First-principles data

DFT-PBEsol gives monoclinic barium calcium oxide BaCa3O4 in C2/m, No. 12 an average nearest-neighbor distance at the 6-coordinate Ba site of 2.642 angstrom.